crystal; space group; case; functional; DOS within ~0.2 eV of EF [states/eV per atom]
Li2HgHF6; C2/m; (100) surface, 5.6 Å film; HSE03+SOC; 0.368
Cr2W3V3(010) surface; Immm; 6.4 Å thick; hybrid DFT (HSE06); 0.769